{"compound": "reaction Ni(tmeda)Cl2(g) + 8/3 SiH3N(CH3)2(g) → NiSi2(s) + tmeda(g) + 2/3 SiHCl3(g) + 8/3 HN(CH3)2(g) + 7/3 H2(g)", "system": "tmeda: tetramethylethylenediamine", "method": "rev-vdW-DF2", "remark": "this method missed its lab check, putting depositions too far uphill", "E_elec(products) − E_elec(reactants) [eV]": -1.68, "Gibbs reaction energy at 200 °C, all gases at 1 bar each [eV]": -3.50, "Gibbs reaction energy at 300 °C, all gases at 1 bar each [eV]": -3.87, "Gibbs reaction energy at 400 °C, all gases at 1 bar each [eV]": -4.24}
{"compound": "the aqueous cleavage of the Ge-N bond of GeF3-NH2 (a cluster model of the oxidised surface of a nitride of Ge) by water", "system": "3 further explicit waters, in pure water, associative path", "method": "ωB97M-V/C-PCM//B3LYP-D4", "remark": "this method missed its lab check", "free energy ΔG at 25 °C of transition state 4 (formation of the Ge-O bond) relative to the free reactants [kJ mol⁻¹]": -47.6, "ΔG of adduct intermediate IM4 with respect to the separate reactants at 25 °C [kJ mol⁻¹]": -83.3, "ΔG_TS5 vs. separate reactants (Ge-N breaking, H transfer, 25 °C) [kJ mol⁻¹]": 1.4, "ΔG(separated reactants → product complex) at 25 °C [kJ mol⁻¹]": -93.1}